A sheet of SnPtS4 (tin platinum sulfide) (#10) (2L) was studied in DFT-PBEsol, where its calculated lowest direct band-gap energy E_dir equals 1.356 eV. Within DFT (r2SCAN), fcc Sn (remark: doubtful) is found to have a density of electronic states g(E) within roughly 0.4 eV on either side of the Fermi level of 0.543 states/eV per atom. An As substitutional on S (site 2 of 3) in TaWS3Se (#156) (site fraction 1/12) was studied in r2SCAN+D3(BJ), where its unit-cell parameter a equals 3.296 Å, its lattice parameter c equals 12.36 Å, its mean dopant–neighbour distance over the 3 closest atoms equals 2.526 Å and its ΔV/V (per-atom volumes) equals 0.486 %. Within PET-OMat-S (machine-learned potential), an In substitutional on Zn (next to 1 Se and 3 Te) in ordered ZnSe0.5Te0.5 (#160) (site fraction 1/14) is found to have a ΔE_sub of 0.92 eV.